DFT results

Formula  Symmetry  Theory  Remark  Lowest Γ-point phonon frequency excluding acoustic modes (imaginary reported as negative) [1/cm]
Th$_2$NiSnN$_2$As$_2$  P$\bar{4}$m2  MACE-MPA-0 (machine-learned potential)  -  -79.89
Pt3CuAl3  R3m  SevenNet-0 (machine-learned potential)  -  30.85
CrPtPdNi  P2/m  MACE-MPA-0 (machine-learned potential)  not the ground state  61.48
CdFeIr$_2$  Fm$\bar{3}$m  PET-OMat-S (machine-learned potential)  -  124.6
HfVCSi  R3m  SevenNet-l3i5 (machine-learned potential)  -  165.4
CuRu$_4$Ni$_3$  P2/m  GGA-PBEsol  -  92.70
PdCu$_2$Li$_2$  R$\bar{3}$m  PET-OMat-S (machine-learned potential)  -  103.1
Ba2PdIn7  P-4m2  PET-OMAD-S (machine-learned potential)  -  -30.98
Co$_2$NiIn$_2$  R3m  PET-OMat-S (machine-learned potential)  -  111.4
AuNi$_2$IO$_6$  R3  PET-OMat-S (machine-learned potential)  -  49.75
AuPSe$_2$  Pm  rev-vdW-DF2  -  22.90
K2O  R-3m  MACE-MPA-0+D3(BJ) (machine-learned potential)  -  65.20